Simulation summary

When CaCuGaGe2 (space group I-4m2) is calculated with r2SCAN, the resistivity times mean free path along worst axis is 33.2 ×10⁻¹⁶ Ω m².

When ordered Y3SbTe1.5Se0.5 (space group C2/m) is calculated with r2SCAN+rVV10, the resistivity times mean free path along worst axis is 39.1 ×10⁻¹⁶ Ω m².

We ran r2SCAN on Mg3Pd (space group P6_3/mmc) and found that its resistivity times mean free path along worst axis is 10.2 ×10⁻¹⁶ Ω m².

When CaPd3Si2 (space group P6/mmm) is calculated with r2SCAN, the resistivity times mean free path along worst axis is 18.1 ×10⁻¹⁶ Ω m².

When La6ZnN2 (space group I4/mmm) is calculated with r2SCAN+rVV10, the resistivity times mean free path along worst axis is 22.4 ×10⁻¹⁶ Ω m² and the spin polarisation of current is 2 %.

When Ag8Ga4Mg (space group C2/m) is calculated with r2SCAN, the resistivity times mean free path along worst axis is 14.1 ×10⁻¹⁶ Ω m².

We ran r2SCAN on Ca2Pt3ScSi4 (space group P-4m2) and found that its resistivity times mean free path along worst axis is 26.5 ×10⁻¹⁶ Ω m².

When Zr2ZnSi2 (space group C2/m) is calculated with r2SCAN, the resistivity times mean free path along worst axis is 49.7 ×10⁻¹⁶ Ω m².

We ran r2SCAN+rVV10 on CoPdSe4 (space group P2/m) and found that its resistivity times mean free path along worst axis is 41.0 ×10⁻¹⁶ Ω m².

We ran r2SCAN on AsGa2Sc5 (space group Amm2) and found that its resistivity times mean free path along worst axis is 93.1 ×10⁻¹⁶ Ω m².

When GePdPt2 (space group Fmmm) is calculated with r2SCAN, the resistivity times mean free path along worst axis is 65.7 ×10⁻¹⁶ Ω m².

We ran r2SCAN on MgSc2Zr (space group P4mm) and found that its resistivity times mean free path along worst axis is 945 ×10⁻¹⁶ Ω m².